Simulation summary

crystal & symmetry & theory & remark & energy of mixing from AlP and InP in the F-43m structure [meV/atom] \\
\hline
AlInP$_2$ & P$\bar{4}$m2 & MS2 & doubtful: it includes the strain energy of another functional's geometry & 14.55 \\